Simulation summary

* Cr2Se2ClI (Pmm2): DFT (LDA) magnetic moment 1.0 μB/atom
* Mg2C (Fm-3m), (110) surface, 7.7 Å film: HISS calculated minimum direct energy gap 1.235 eV